YPd2Al3 in P6/mmm; DFT (PBEsol); bulk modulus: 124 GPa
Ti5Ni3 intermetallic in P4/mmm, tetragonal; SevenNet-0 (machine-learned potential); bulk modulus: 146 GPa
zirconium tantalum indium carbide (Zr3TaIn2C2) in P3m1, trigonal; SevenNet-l3i5 (machine-learned potential); bulk modulus: 120 GPa
Ti2VReS8 in Imm2; r2SCAN+D3(BJ); bulk modulus: 53 GPa